Relaxed structures from a DFT study of Sb on Se's site in free-standing monolayer 1T-ZrSe2

They can include metastable forms and reference structures, such as a clean host or a free molecule. Learned potentials proposed many of the starting structures, and made any amorphous part.

A slab (SbSe71Zr36, charge +2, net moment 1 μB), relaxed in r2SCAN+rVV10:
108
Lattice="22.7573 0 0 -11.3786 19.7084 0 0 0 19" pbc="T T F"
Se 1.975 1.101 7.606
Se 20.804 1.148 7.679
Se 11.401 17.319 7.723
Se 5.804 1.145 7.82
Se -0.015 4.366 7.794
Se 3.931 4.453 7.804
Se 7.572 17.467 7.844
Se 16.997 1.153 7.912
Se 18.804 4.486 7.86
Se 1.927 7.668 7.938
Se -7.593 17.452 7.879
Se -3.773 17.503 7.944
Se 3.775 17.516 7.939
Se 9.523 1.134 7.993
Se 13.261 1.145 8.016
Se 7.68 4.438 8.004
Se -1.954 7.674 7.983
Se 5.736 7.669 8.032
Se -0.009 10.936 7.993
Se 3.819 10.926 8.01
Se 9.504 14.145 8.005
Se 13.277 14.144 8.038
Se -5.72 14.178 8.042
Se -1.909 14.21 8.002
Se 1.894 14.213 7.985
Se 5.703 14.188 7.977
Se 0.002 17.525 7.981
Se 11.41 4.427 8.103
Se 15.145 4.432 8.09
Se 9.525 7.679 8.132
Se 17.025 7.682 8.118
Se -3.835 10.929 8.071
Se 7.623 10.911 8.076
Se 13.28 7.683 8.182
Se 11.403 10.927 8.153
Se 15.151 10.939 8.155
Zr 11.368 19.614 8.905
Zr 2.016 3.319 9.118
Zr 20.666 3.384 9.149
Zr 3.893 0.024 9.216
Zr 7.56 19.688 9.328
Zr 5.75 3.307 9.443
Zr 0.006 6.564 9.426
Zr 13.264 16.329 9.42
Zr 9.456 16.403 9.438
Zr 3.817 6.598 9.54
Zr 1.892 9.848 9.538
Zr -5.668 16.426 9.498
Zr -1.887 16.416 9.537
Zr 1.893 16.412 9.534
Zr 5.673 16.411 9.473
Zr -3.745 19.702 9.496
Zr 3.787 19.688 9.506
Zr 9.496 3.285 9.622
Zr 16.993 3.268 9.591
Zr -3.813 6.628 9.63
Zr -1.883 9.862 9.57
Zr 5.696 9.863 9.613
Zr -3.778 13.144 9.596
Zr 0.007 13.136 9.563
Zr 3.787 13.129 9.555
Zr 7.576 13.137 9.589
Zr 0.017 19.699 9.562
Zr 13.25 3.283 9.657
Zr 7.607 6.581 9.656
Zr 11.388 6.575 9.739
Zr 15.163 6.574 9.743
Zr 9.481 9.844 9.713
Zr -5.697 9.868 9.701
Zr -7.563 13.13 9.707
Zr 11.351 13.11 9.69
Zr 13.272 9.854 9.77
Se 9.594 18.733 10.796
Se 3.743 2.16 10.873
Se 19.127 2.171 10.915
Se 1.858 5.282 10.925
Se -9.582 18.913 10.879
Se -1.833 5.297 10.964
Se 5.769 18.634 11.002
Se -5.768 18.676 10.969
Se 7.535 2.168 11.084
Se 5.647 5.412 11.099
Se 0.017 8.67 11.077
Se 3.762 8.709 11.131
Se -1.877 12.033 11.144
Se 1.898 12.02 11.118
Se 0.005 15.332 11.111
Se 3.819 15.346 11.085
Se -7.634 15.449 11.101
Se -3.81 15.37 11.113
Se 7.61 15.396 11.066
Se 11.383 15.447 11.071
Se -1.919 18.614 11.1
Se 1.923 18.602 11.103
Se 15.217 2.136 11.156
Se 11.376 2.152 11.185
Se 9.455 5.441 11.233
Se 17.123 5.423 11.193
Se -3.737 8.736 11.205
Se 7.552 8.753 11.228
Se -5.658 12.077 11.238
Se 5.674 12.055 11.155
Se 9.451 12.087 11.231
Se 13.282 5.437 11.278
Se 11.363 8.761 11.307
Se 15.202 8.763 11.301
Se 13.27 12.094 11.272
Sb 0.593 1.554 11.394

A slab (SbSe71Zr36, net moment 1 μB), relaxed in r2SCAN+rVV10:
108
Lattice="22.7573 0 0 -11.3786 19.7084 0 0 0 19" pbc="T T F"
Se 1.897 1.095 7.734
Se 11.375 17.46 7.75
Se 5.698 1.11 7.79
Se 9.486 1.106 7.822
Se 13.275 1.106 7.833
Se 17.057 1.108 7.82
Se 20.84 1.095 7.755
Se -0.01 4.409 7.754
Se 3.83 4.406 7.767
Se 7.592 4.379 7.823
Se 11.388 4.378 7.844
Se 18.951 4.389 7.816
Se -1.91 7.676 7.813
Se 1.899 7.685 7.786
Se 5.707 7.675 7.806
Se 9.496 7.655 7.829
Se 13.287 7.651 7.847
Se 17.069 7.656 7.845
Se -3.801 10.948 7.824
Se 7.594 10.94 7.815
Se 11.389 10.931 7.819
Se 15.175 10.936 7.832
Se -0.003 10.957 7.811
Se 3.798 10.956 7.808
Se -5.692 14.226 7.811
Se -1.9 14.236 7.814
Se 1.896 14.237 7.815
Se 5.687 14.23 7.806
Se 9.477 14.206 7.794
Se 13.282 14.215 7.801
Se -7.587 17.505 7.775
Se -3.791 17.521 7.802
Se -0.001 17.525 7.817
Se 3.788 17.522 7.813
Se 7.572 17.51 7.781
Se 15.184 4.378 7.853
Zr 11.371 19.691 9.249
Zr -1.881 3.283 9.302
Zr 1.894 3.305 9.256
Zr 9.483 16.429 9.34
Zr 13.263 16.424 9.349
Zr -7.588 19.701 9.315
Zr 7.581 0.002 9.365
Zr 11.379 0 9.388
Zr 5.676 3.29 9.374
Zr 9.477 3.288 9.4
Zr 13.279 3.284 9.414
Zr 17.08 3.275 9.414
Zr -3.773 6.57 9.404
Zr 0.013 6.586 9.363
Zr 3.783 6.573 9.353
Zr 7.583 6.574 9.384
Zr 11.381 6.57 9.41
Zr 15.181 6.567 9.423
Zr -5.687 9.852 9.402
Zr -1.893 9.859 9.378
Zr 1.901 9.863 9.368
Zr 5.69 9.852 9.376
Zr 9.481 9.853 9.384
Zr 13.277 9.852 9.4
Zr -3.794 13.139 9.383
Zr 0 13.144 9.378
Zr 3.797 13.138 9.38
Zr 7.591 13.142 9.371
Zr 11.374 13.134 9.364
Zr 15.167 13.141 9.384
Zr -5.693 16.423 9.359
Zr -1.899 16.426 9.375
Zr 1.896 16.424 9.379
Zr 5.69 16.416 9.369
Zr 3.797 19.704 9.383
Zr 7.588 19.688 9.355
Se 3.73 2.182 10.897
Se 7.562 2.184 10.944
Se 19.032 2.174 10.928
Se -1.86 5.45 10.923
Se 1.896 5.48 10.894
Se 5.675 5.474 10.932
Se 0.008 8.763 10.935
Se 3.792 8.76 10.931
Se 7.584 8.76 10.949
Se -1.896 12.05 10.945
Se 1.897 12.046 10.941
Se 5.691 12.045 10.939
Se 9.485 12.047 10.941
Se 13.271 12.05 10.948
Se -7.595 15.343 10.929
Se -3.803 15.339 10.936
Se -0.004 15.333 10.943
Se 3.796 15.331 10.941
Se 7.591 15.328 10.926
Se 11.377 15.334 10.915
Se -9.494 18.64 10.885
Se -5.713 18.622 10.911
Se -1.91 18.616 10.94
Se 1.896 18.611 10.948
Se 5.701 18.607 10.934
Se 9.481 18.602 10.889
Se 11.374 2.184 10.964
Se 15.187 2.177 10.968
Se 9.473 5.474 10.961
Se 13.277 5.47 10.979
Se 17.09 5.467 10.973
Se -3.778 8.761 10.96
Se 11.377 8.762 10.963
Se 15.177 8.763 10.973
Se -5.689 12.052 10.953
Sb 0.054 2.133 11.266

A slab (SbSe71Zr36, net moment 3 μB), relaxed in r2SCAN+rVV10:
108
Lattice="22.7573 0 0 -11.3786 19.7084 0 0 0 19" pbc="T T F"
Se 1.931 1.08 7.701
Se 20.83 1.083 7.703
Se -0.001 4.411 7.711
Se 17.029 1.115 7.848
Se 3.885 4.43 7.789
Se 18.876 4.431 7.792
Se 11.381 17.411 7.781
Se -7.582 17.475 7.85
Se 7.584 17.476 7.846
Se 5.729 1.115 7.851
Se 9.495 1.116 7.923
Se 13.262 1.117 7.921
Se 7.611 4.401 7.94
Se 15.148 4.402 7.939
Se -1.932 7.685 7.855
Se 1.932 7.685 7.853
Se 5.721 7.673 7.939
Se 17.038 7.673 7.941
Se -3.817 10.948 7.925
Se 3.819 10.947 7.923
Se 0 10.954 7.886
Se -5.701 14.211 7.924
Se -1.903 14.229 7.911
Se 1.903 14.228 7.909
Se 5.703 14.211 7.921
Se 9.49 14.2 7.937
Se 13.27 14.2 7.939
Se -3.785 17.514 7.886
Se 0 17.525 7.909
Se 3.787 17.514 7.882
Se 11.379 4.4 7.963
Se 9.492 7.669 7.992
Se 13.267 7.669 7.993
Se 7.604 10.938 7.963
Se 11.38 10.938 7.993
Se 15.156 10.938 7.965
Zr 11.381 19.647 9.142
Zr 1.953 3.316 9.156
Zr 20.801 3.317 9.163
Zr 0.001 6.583 9.347
Zr -7.568 19.698 9.341
Zr 7.571 19.7 9.337
Zr -5.681 16.42 9.45
Zr 5.683 16.42 9.446
Zr -3.785 19.701 9.45
Zr 3.788 19.701 9.445
Zr 5.708 3.277 9.458
Zr 9.487 3.285 9.521
Zr 13.268 3.284 9.52
Zr 17.046 3.279 9.457
Zr -3.798 6.589 9.461
Zr 3.799 6.587 9.457
Zr 7.591 6.571 9.542
Zr 15.167 6.573 9.544
Zr -5.692 9.859 9.523
Zr -1.893 9.86 9.452
Zr 1.895 9.86 9.45
Zr 5.693 9.858 9.521
Zr -7.583 13.135 9.523
Zr -3.789 13.139 9.487
Zr 0.001 13.141 9.47
Zr 3.791 13.139 9.484
Zr 7.585 13.136 9.52
Zr 11.379 13.134 9.542
Zr -9.47 16.412 9.453
Zr -1.893 16.42 9.47
Zr 1.894 16.421 9.468
Zr 9.471 16.414 9.45
Zr 0.002 19.704 9.483
Zr 11.379 6.573 9.567
Zr 9.484 9.853 9.566
Zr 13.272 9.854 9.568
Se 3.682 2.19 10.897
Se 19.075 2.189 10.897
Se -1.844 5.374 10.901
Se 1.845 5.372 10.898
Se -9.543 18.713 10.891
Se 9.544 18.712 10.889
Se 7.548 2.174 11.049
Se 15.21 2.173 11.048
Se 5.649 5.45 11.041
Se 17.108 5.449 11.042
Se 0.001 8.706 10.983
Se 3.762 8.731 11.049
Se -1.889 12.03 11.036
Se 1.892 12.03 11.035
Se -3.8 15.34 11.036
Se 0.002 15.328 11.043
Se 3.803 15.34 11.033
Se -7.594 15.371 11.048
Se 7.595 15.371 11.045
Se 11.379 15.379 11.037
Se -5.734 18.638 10.98
Se -1.909 18.614 11.035
Se 1.912 18.614 11.033
Se 5.736 18.639 10.976
Se 11.38 2.172 11.075
Se 9.469 5.458 11.108
Se 13.288 5.457 11.108
Se -3.76 8.732 11.052
Se 7.566 8.755 11.108
Se 11.379 8.759 11.141
Se 15.192 8.755 11.11
Se -5.675 12.052 11.078
Se 5.676 12.052 11.075
Se 9.476 12.064 11.108
Se 13.282 12.064 11.109
Sb 0.008 2.171 11.299

A slab (SbSe71Zr36, charge +1, net moment 2 μB), relaxed in r2SCAN+rVV10:
108
Lattice="22.7573 0 0 -11.3786 19.7084 0 0 0 19" pbc="T T F"
Se 1.924 1.079 7.7
Se 20.833 1.08 7.704
Se 0 4.411 7.703
Se 5.728 1.116 7.85
Se 3.887 4.432 7.795
Se 18.872 4.433 7.799
Se 11.38 17.411 7.796
Se -7.585 17.475 7.849
Se 9.496 1.118 7.923
Se 13.265 1.119 7.925
Se 17.031 1.117 7.854
Se 7.612 4.4 7.941
Se 15.149 4.4 7.945
Se -1.934 7.685 7.854
Se 1.934 7.685 7.852
Se 5.721 7.673 7.94
Se 17.038 7.673 7.944
Se -3.818 10.946 7.924
Se 3.82 10.947 7.922
Se 0.001 10.955 7.89
Se -5.703 14.21 7.921
Se -1.901 14.229 7.908
Se 1.903 14.23 7.908
Se 5.705 14.212 7.922
Se 9.49 14.202 7.94
Se 13.27 14.202 7.94
Se -3.785 17.514 7.887
Se 0.002 17.525 7.908
Se 3.788 17.515 7.89
Se 7.587 17.476 7.852
Se 11.381 4.398 7.973
Se 9.493 7.668 7.992
Se 13.268 7.668 7.995
Se 7.604 10.938 7.969
Se 11.381 10.938 7.992
Se 15.156 10.938 7.971
Zr 1.95 3.315 9.146
Zr 11.382 19.649 9.147
Zr 20.806 3.316 9.151
Zr 0.002 6.587 9.343
Zr -7.566 19.697 9.34
Zr 7.572 19.699 9.343
Zr -1.893 9.862 9.449
Zr 1.895 9.863 9.447
Zr -5.678 16.42 9.444
Zr 5.681 16.421 9.448
Zr -3.783 19.701 9.446
Zr 3.788 19.701 9.45
Zr 5.705 3.277 9.458
Zr 9.486 3.285 9.523
Zr 13.271 3.284 9.526
Zr 17.05 3.279 9.462
Zr -3.796 6.587 9.463
Zr 3.799 6.587 9.458
Zr 7.591 6.57 9.543
Zr 15.168 6.572 9.548
Zr -5.691 9.858 9.524
Zr 5.694 9.858 9.521
Zr -7.583 13.135 9.522
Zr -3.789 13.139 9.483
Zr 0.001 13.142 9.467
Zr 3.792 13.139 9.483
Zr 7.586 13.136 9.52
Zr 11.379 13.134 9.542
Zr -9.468 16.411 9.457
Zr -1.892 16.421 9.466
Zr 1.895 16.421 9.467
Zr 9.47 16.414 9.459
Zr 0.002 19.705 9.484
Zr 11.38 6.571 9.567
Zr 9.485 9.852 9.564
Zr 13.273 9.853 9.566
Se 3.676 2.191 10.892
Se 19.085 2.191 10.896
Se -1.838 5.37 10.895
Se 1.841 5.369 10.893
Se -9.541 18.715 10.892
Se 9.545 18.713 10.894
Se 7.547 2.172 11.041
Se 15.212 2.172 11.045
Se 5.646 5.449 11.04
Se 17.113 5.449 11.045
Se -3.758 8.733 11.044
Se 0.002 8.708 10.979
Se 3.761 8.732 11.041
Se -1.888 12.031 11.032
Se 1.89 12.03 11.032
Se -3.8 15.342 11.031
Se 0.001 15.328 11.033
Se 3.802 15.341 11.032
Se -7.59 15.37 11.04
Se 7.593 15.369 11.041
Se 11.381 15.378 11.04
Se -5.732 18.637 10.976
Se -1.912 18.612 11.031
Se 1.912 18.612 11.033
Se 5.734 18.638 10.98
Se 11.379 2.172 11.077
Se 9.47 5.458 11.108
Se 13.287 5.458 11.111
Se 7.567 8.756 11.107
Se 11.379 8.759 11.132
Se 15.192 8.757 11.11
Se -5.674 12.052 11.075
Se 5.677 12.051 11.074
Se 9.476 12.062 11.106
Se 13.284 12.062 11.107
Sb 0.005 2.187 11.3

A slab (SbSe71Zr36, charge +1), relaxed in r2SCAN+rVV10:
108
Lattice="22.7573 0 0 -11.3786 19.7084 0 0 0 19" pbc="T T F"
Se 1.971 1.136 7.659
Se 20.768 1.166 7.714
Se 11.413 17.374 7.748
Se 5.772 1.132 7.835
Se 3.903 4.442 7.841
Se 7.547 17.484 7.801
Se 16.996 1.152 7.907
Se -0.005 4.372 7.882
Se 7.694 4.438 7.941
Se 18.886 4.448 7.946
Se 9.506 14.147 7.937
Se 5.679 14.193 7.914
Se -7.605 17.499 7.931
Se 3.757 17.517 7.903
Se 9.501 1.118 7.959
Se 13.25 1.137 7.974
Se 11.431 4.421 8.034
Se -1.939 7.658 8.033
Se 1.903 7.664 7.95
Se 5.719 7.675 7.969
Se 9.539 7.691 8.037
Se -0.02 10.931 8
Se 3.796 10.926 7.969
Se 7.616 10.911 7.995
Se -1.922 14.215 8.001
Se 1.872 14.211 7.957
Se 13.293 14.185 8.023
Se -3.794 17.511 7.957
Se -0.019 17.523 7.96
Se 15.181 4.425 8.06
Se 13.309 7.691 8.117
Se 17.07 7.671 8.117
Se -3.822 10.932 8.079
Se 11.425 10.947 8.082
Se 15.176 10.957 8.131
Se -5.72 14.199 8.052
Zr 11.348 19.686 8.971
Zr 3.859 0.068 9.31
Zr 1.968 3.301 9.275
Zr 20.732 3.323 9.302
Zr 5.699 3.309 9.411
Zr 13.245 16.343 9.435
Zr 5.661 16.403 9.43
Zr 9.448 16.437 9.377
Zr 7.555 19.667 9.358
Zr 7.624 0.021 9.508
Zr 11.392 0.003 9.535
Zr 0.031 6.557 9.498
Zr 3.835 6.585 9.518
Zr 1.9 9.842 9.538
Zr 5.701 9.864 9.549
Zr 3.784 13.125 9.513
Zr 7.58 13.152 9.501
Zr -1.904 16.428 9.536
Zr 1.879 16.417 9.5
Zr -5.691 16.454 9.522
Zr 3.786 19.693 9.474
Zr 9.469 3.296 9.555
Zr 13.245 3.285 9.602
Zr 17.011 3.258 9.593
Zr 7.611 6.574 9.555
Zr 11.397 6.575 9.643
Zr 9.478 9.845 9.615
Zr -1.881 9.855 9.592
Zr 0.001 13.137 9.555
Zr 11.339 13.119 9.629
Zr -3.783 13.153 9.602
Zr -3.789 6.598 9.67
Zr 15.175 6.565 9.696
Zr -5.691 9.86 9.69
Zr 13.273 9.859 9.71
Zr -7.564 13.139 9.699
Se 9.513 18.655 10.81
Se 3.869 2.187 10.94
Se 19.073 2.131 10.975
Se 1.9 5.358 10.994
Se 3.811 15.341 11.044
Se 7.591 15.371 11.002
Se 11.355 15.441 11.043
Se 5.724 18.605 10.987
Se -5.759 18.682 11.009
Se -9.659 19.053 10.955
Se 15.196 2.13 11.128
Se 7.58 2.192 11.064
Se 11.383 2.168 11.133
Se -1.823 5.309 11.057
Se 5.691 5.451 11.064
Se 0.031 8.703 11.11
Se 3.796 8.73 11.1
Se 7.574 8.762 11.143
Se -1.878 12.047 11.15
Se 1.907 12.035 11.099
Se 5.684 12.057 11.087
Se 0.005 15.338 11.095
Se -3.81 15.375 11.121
Se -7.652 15.451 11.115
Se -1.914 18.625 11.091
Se 1.908 18.601 11.071
Se 13.269 5.447 11.215
Se 17.098 5.422 11.198
Se 9.464 5.464 11.151
Se -3.745 8.744 11.22
Se 11.357 8.762 11.222
Se -5.668 12.078 11.231
Se 9.443 12.086 11.152
Se 13.25 12.089 11.226
Sb 0.423 1.726 11.341
Se 15.188 8.761 11.26

A slab (SbSe71Zr36, net moment 1 μB), relaxed in HSE06:
108
Lattice="22.7534 0 0 -11.3767 19.705 0 0 0 19" pbc="T T F"
Se 1.902 1.091 7.732
Se 20.833 1.093 7.75
Se -0.011 4.412 7.744
Se 5.704 1.111 7.822
Se 17.048 1.11 7.84
Se 3.843 4.407 7.777
Se 18.942 4.389 7.826
Se -1.915 7.678 7.822
Se 1.902 7.685 7.79
Se 5.718 7.673 7.831
Se 7.6 10.933 7.844
Se -0.007 10.96 7.824
Se 3.802 10.954 7.821
Se -5.695 14.222 7.847
Se -1.905 14.238 7.845
Se 1.893 14.239 7.834
Se 5.688 14.225 7.822
Se 9.48 14.193 7.816
Se 13.281 14.204 7.834
Se 11.375 17.444 7.757
Se -7.582 17.497 7.8
Se -3.791 17.521 7.842
Se 3.782 17.523 7.836
Se 7.569 17.504 7.789
Se 9.485 1.11 7.873
Se 13.266 1.111 7.877
Se 7.598 4.377 7.868
Se 11.384 4.378 7.901
Se 15.173 4.379 7.894
Se 9.499 7.65 7.879
Se 13.28 7.648 7.901
Se 17.056 7.657 7.878
Se -3.808 10.949 7.852
Se 11.389 10.922 7.863
Se 15.168 10.932 7.875
Se -0.005 17.529 7.855
Zr 1.893 3.309 9.239
Zr 11.367 19.684 9.237
Zr -1.879 3.284 9.29
Zr 9.481 16.425 9.345
Zr -7.59 19.697 9.328
Zr 7.578 0.002 9.406
Zr 11.376 0 9.433
Zr 5.674 3.29 9.404
Zr 17.077 3.275 9.433
Zr -3.773 6.569 9.415
Zr 0.013 6.586 9.359
Zr 3.783 6.574 9.358
Zr 7.581 6.572 9.424
Zr 13.274 9.849 9.449
Zr -5.686 9.85 9.436
Zr -1.893 9.858 9.39
Zr 1.901 9.862 9.371
Zr 5.689 9.851 9.395
Zr 9.478 9.851 9.426
Zr -3.794 13.137 9.413
Zr -0.001 13.142 9.394
Zr 3.796 13.136 9.391
Zr 7.59 13.139 9.39
Zr 11.372 13.13 9.396
Zr 15.163 13.137 9.422
Zr -5.694 16.42 9.391
Zr -1.901 16.424 9.41
Zr 1.895 16.422 9.402
Zr 5.689 16.412 9.379
Zr 13.259 16.419 9.367
Zr 3.797 19.701 9.408
Zr 7.588 19.684 9.358
Zr 9.475 3.287 9.454
Zr 13.275 3.283 9.463
Zr 11.379 6.569 9.467
Zr 15.179 6.565 9.465
Se 3.705 2.185 10.901
Se 19.046 2.173 10.926
Se -1.852 5.44 10.916
Se 1.893 5.475 10.885
Se 0.011 8.756 10.935
Se 3.785 8.757 10.937
Se 1.897 12.04 10.947
Se 7.59 15.329 10.933
Se 11.37 15.339 10.931
Se -9.504 18.644 10.886
Se -5.724 18.622 10.936
Se 5.709 18.603 10.943
Se 9.484 18.6 10.883
Se 7.549 2.185 10.982
Se 11.373 2.181 11.011
Se 15.196 2.173 10.997
Se 5.66 5.475 10.955
Se 9.465 5.474 11.01
Se 13.28 5.468 11.026
Se 17.099 5.462 10.995
Se -3.769 8.755 10.976
Se 7.574 8.762 10.98
Se 11.372 8.764 11.01
Se 15.181 8.761 11.013
Se -5.685 12.049 10.984
Se -1.891 12.044 10.961
Se 5.686 12.044 10.952
Se 9.478 12.051 10.969
Se 13.266 12.053 10.985
Se -7.599 15.345 10.955
Se -3.804 15.336 10.966
Se -0.001 15.326 10.965
Se 3.799 15.327 10.952
Se -1.912 18.61 10.978
Se 1.902 18.604 10.977
Sb 0.063 2.128 11.268

A slab (SbSe71Zr36, net moment 3 μB), relaxed in HSE06:
108
Lattice="22.7534 0 0 -11.3767 19.705 0 0 0 19" pbc="T T F"
Se 1.93 1.078 7.696
Se 20.825 1.079 7.697
Se -0.001 4.414 7.702
Se 3.888 4.433 7.783
Se 18.868 4.433 7.783
Se 11.378 17.405 7.778
Se 5.729 1.115 7.854
Se 9.494 1.116 7.934
Se 13.26 1.117 7.935
Se 17.025 1.115 7.855
Se 7.611 4.401 7.947
Se 15.144 4.402 7.947
Se -1.932 7.686 7.857
Se 1.933 7.687 7.857
Se 5.721 7.673 7.947
Se 17.033 7.673 7.947
Se -3.817 10.947 7.935
Se 3.819 10.947 7.936
Se 0.001 10.954 7.897
Se -5.7 14.208 7.934
Se -1.901 14.227 7.924
Se 1.903 14.227 7.925
Se 5.701 14.209 7.935
Se 9.488 14.197 7.945
Se 13.267 14.197 7.945
Se -7.58 17.472 7.853
Se -3.784 17.511 7.895
Se 0.001 17.522 7.924
Se 3.786 17.511 7.896
Se 7.582 17.472 7.853
Se 11.378 4.399 7.974
Se 9.49 7.668 8.003
Se 13.264 7.668 8.003
Se 7.602 10.936 7.975
Se 11.377 10.936 8.003
Se 15.152 10.937 7.974
Zr 1.959 3.321 9.138
Zr 20.791 3.321 9.143
Zr 11.378 19.635 9.132
Zr 0.001 6.584 9.341
Zr -7.569 19.696 9.338
Zr 7.571 19.697 9.337
Zr 5.708 3.277 9.456
Zr 9.486 3.286 9.528
Zr 13.267 3.285 9.529
Zr 17.043 3.279 9.456
Zr -3.798 6.589 9.458
Zr 3.8 6.588 9.457
Zr 7.59 6.57 9.548
Zr 15.165 6.572 9.548
Zr -5.693 9.857 9.528
Zr -1.894 9.859 9.456
Zr 1.895 9.859 9.457
Zr 5.694 9.857 9.529
Zr -7.583 13.132 9.528
Zr -3.79 13.137 9.494
Zr 0.001 13.139 9.481
Zr 3.791 13.137 9.496
Zr 7.585 13.132 9.528
Zr 11.377 13.132 9.546
Zr -9.467 16.407 9.452
Zr -5.68 16.418 9.454
Zr -1.893 16.418 9.48
Zr 1.894 16.419 9.48
Zr 5.682 16.418 9.456
Zr 9.468 16.409 9.452
Zr -3.785 19.699 9.455
Zr 0.001 19.703 9.494
Zr 3.788 19.699 9.455
Zr 11.378 6.572 9.574
Zr 9.484 9.85 9.574
Zr 13.27 9.851 9.574
Se 3.67 2.193 10.885
Se 19.084 2.193 10.885
Se -1.839 5.364 10.886
Se 1.84 5.362 10.885
Se -9.547 18.716 10.881
Se 9.548 18.715 10.881
Se 5.645 5.447 11.039
Se 17.109 5.447 11.039
Se 0.001 8.699 10.981
Se -1.89 12.026 11.04
Se 1.891 12.026 11.041
Se -3.802 15.339 11.039
Se 0.001 15.326 11.05
Se 3.803 15.339 11.041
Se -7.595 15.371 11.048
Se 7.597 15.371 11.049
Se 11.378 15.379 11.036
Se -5.738 18.639 10.978
Se -1.912 18.612 11.04
Se 1.913 18.612 11.04
Se 5.74 18.64 10.979
Se 7.542 2.175 11.05
Se 11.377 2.174 11.081
Se 15.213 2.176 11.051
Se 9.466 5.457 11.112
Se 13.287 5.458 11.112
Se -3.759 8.727 11.051
Se 3.76 8.726 11.051
Se 7.565 8.753 11.112
Se 11.377 8.758 11.146
Se 15.19 8.753 11.112
Se -5.675 12.049 11.08
Se 5.676 12.049 11.081
Se 9.475 12.063 11.112
Se 13.279 12.063 11.111
Sb 0.004 2.179 11.304

A slab (SbSe71Zr36, charge -1), relaxed in r2SCAN+rVV10:
108
Lattice="22.7573 0 0 -11.3786 19.7084 0 0 0 19" pbc="T T F"
Se 9.477 1.084 7.726
Se 13.28 1.085 7.726
Se 7.579 4.369 7.72
Se 11.38 4.37 7.708
Se 15.18 4.368 7.721
Se 5.676 7.663 7.72
Se 9.478 7.662 7.694
Se 13.281 7.661 7.694
Se 17.081 7.663 7.72
Se 0 10.947 7.739
Se -3.782 10.95 7.725
Se 3.783 10.951 7.726
Se 7.577 10.954 7.708
Se 11.379 10.954 7.694
Se 15.18 10.954 7.708
Se -5.682 14.243 7.726
Se -1.894 14.235 7.731
Se 1.896 14.235 7.731
Se 5.683 14.243 7.726
Se 9.477 14.245 7.719
Se 13.281 14.246 7.72
Se -3.795 17.52 7.741
Se 0.001 17.516 7.731
Se 3.795 17.52 7.74
Se 1.886 1.101 7.834
Se 5.675 1.084 7.757
Se 17.082 1.084 7.757
Se 20.872 1.101 7.835
Se 0.001 4.367 7.834
Se 3.771 4.367 7.774
Se 18.989 4.366 7.774
Se -1.879 7.658 7.756
Se 1.88 7.658 7.756
Se -7.582 17.537 7.757
Se 7.583 17.537 7.757
Se 11.379 17.544 7.772
Zr 7.582 0.004 9.311
Zr 11.38 0.004 9.293
Zr 15.178 0.005 9.309
Zr 5.658 3.281 9.304
Zr 9.471 3.285 9.277
Zr 13.282 3.284 9.279
Zr 17.093 3.285 9.303
Zr -3.777 6.545 9.303
Zr 3.781 6.544 9.305
Zr 7.58 6.565 9.263
Zr 11.379 6.567 9.253
Zr 15.179 6.567 9.265
Zr -5.684 9.847 9.277
Zr -1.899 9.847 9.307
Zr 1.9 9.847 9.306
Zr 5.685 9.847 9.278
Zr 9.48 9.856 9.253
Zr 13.278 9.857 9.253
Zr -7.59 13.148 9.279
Zr -3.796 13.137 9.294
Zr 0.001 13.135 9.297
Zr 3.797 13.138 9.295
Zr 7.592 13.149 9.278
Zr 11.378 13.148 9.264
Zr -9.497 16.449 9.301
Zr -5.697 16.425 9.309
Zr -1.898 16.424 9.298
Zr 1.9 16.425 9.298
Zr 5.699 16.426 9.309
Zr 9.498 16.453 9.301
Zr 0.002 0.038 9.437
Zr 3.786 0.005 9.365
Zr 18.973 0.007 9.364
Zr -1.868 3.268 9.435
Zr 1.863 3.269 9.433
Zr 0.002 6.563 9.363
Se 11.379 2.196 10.844
Se 9.487 5.483 10.83
Se 13.27 5.483 10.83
Se 7.597 8.759 10.83
Se 11.379 8.759 10.816
Se 15.162 8.76 10.83
Se -5.694 12.041 10.844
Se 5.696 12.041 10.845
Se 9.488 12.036 10.83
Se 13.271 12.035 10.83
Se 3.857 2.176 10.931
Se 7.606 2.195 10.861
Se 15.154 2.196 10.86
Se 18.904 2.176 10.93
Se -1.915 5.535 10.929
Se 1.915 5.535 10.93
Se 5.707 5.486 10.859
Se 17.051 5.485 10.859
Se -3.806 8.774 10.859
Se 0.001 8.792 10.889
Se 3.807 8.774 10.86
Se -1.898 12.052 10.862
Se 1.899 12.052 10.863
Se -7.581 15.31 10.86
Se -3.787 15.322 10.863
Se 0 15.329 10.861
Se 3.788 15.323 10.863
Se 7.581 15.31 10.86
Se 11.379 15.309 10.858
Se -9.438 18.566 10.93
Se -5.661 18.597 10.89
Se -1.888 18.612 10.863
Se 1.888 18.612 10.863
Se 5.662 18.598 10.89
Se 9.439 18.565 10.93
Sb 0.003 2.189 11.306
